DFT results

Compound  Space group  System  Functional  Remark  Result
alpha-Al2O3  R-3c  interstitial Ru, net spin 1 μB at charge +1 and 2 μB at charge 0  HSE06 + one-dimensional multiphonon theory  the spin is unsure; from an extrapolated curve; near or past the s-wave limit, so it only shows fast capture; such values missed their lab check badly, and real capture can be far faster  direct non-radiative multiphonon capture cross-section for electrons at room temperature, defect initially in charge state +1 1.7e-13 cm²; direct non-radiative multiphonon capture cross-section for electrons at 150 K, defect initially in charge state +1 3.4e-13 cm²; direct non-radiative multiphonon capture cross-section for electrons at 450 K, defect initially in charge state +1 1.1e-13 cm²; direct multiphonon rate coefficient for electron capture at room temperature into the defect with initial charge q = +1 3.2e-06 cm³/s; local Arrhenius activation energy of the electron-capture cross-section σ_n at about 300 K, trap charge +1 before capture -0.03 eV
the aqueous cleavage of the Si-O bond of SiF3-OB(OH)2 (a cluster model of borosilicate glass) by OH⁻  -  3 further explicit waters, etchant at 1 mol/L, associative path  PBE0-D3(BJ)/SMD//B3LYP-D4  this method missed its lab check  Gibbs energy change ΔG for forming the prereaction complex from the separated reactants at 25 °C -19.1 kJ/mol; ΔG‡(TS1) vs. separated reactants (Si–O formation + H transfer, 25 °C) -0.3 kJ/mol; Gibbs energy change from the separated reactants to the first intermediate (adduct) at 25 °C -79.4 kJ/mol; G(TS2) − ΣG(isolated reactants) for the Si–O bond-forming step at 25 °C -41.0 kJ/mol; second-intermediate free energy referenced to the free reactants (adduct, 25 °C) -51.2 kJ/mol; Gibbs free energy of the third transition state (Si–O cleavage with 3 H transfers) relative to the separated reactants at 25 °C -18.5 kJ/mol
(3-aminopropyl)triethoxysilane adsorbed on hydroxylated anatase TiO2(001), with 4.7 terminal OH per nm²  -  coverage 0.78 per nm², intact  r²SCAN+rVV10  the real surface's reconstruction is left out  total Bader charge summed over the adsorbate atoms, net of nuclear charge 0.19 e; vacuum level shift ΔE_vac due to adsorption -1.07 eV
gas-phase ligand exchange Ni(CH2CHCH2)Cp + SiH3N(CH3)2 → Ni(N(CH3)2)Cp + SiH3CH2CHCH2  -  -  transition-state theory with Eckart tunneling on ωB97M-V//ωB97X-D3(BJ)  not checked against measurements; needs a change of spin, so may be far slower  log10 of the fraction of collisions that react via the triplet pathway at 100 °C in the high-pressure limit -21.6; log10 of the fraction of collisions that react via the triplet pathway at 200 °C in the high-pressure limit -18.4; log10 of the fraction of collisions that react via the triplet pathway at 300 °C in the high-pressure limit -16.2; log10 of the fraction of collisions that react via the triplet pathway at 400 °C in the high-pressure limit -14.7